Q: What does r²SCAN give for K₃Mg₂CdH₉ (space group No. 164)?
A: The V/N is 13.1 Å³ per atom.